r²SCAN ΔSCF on r²SCAN+rVV10 geometries predicts that a C atom (bonded to 3 H and C) of intact adsorbed SiMe3(OEt) on amorphous SiO2 after drying, with 1.4 free OH/nm² and exposed, strained Si centers (coverage 0.69 × 10¹⁴ cm⁻²) (remark: not checked against measurements; one small patch, and a learned potential made the glass; the surface is metastable, as it has a lower form) has a core-level C 1s binding-energy shift (relative to C bonded to 3 H and C in gaseous SiMe3(OEt)) of 0.54 eV, an initial-state part of the C 1s shift (relative to C bonded to 3 H and C in gaseous SiMe3(OEt)) of 1.35 eV and a final-state (screening) part of the C 1s shift (relative to C bonded to 3 H and C in gaseous SiMe3(OEt)) of -0.81 eV.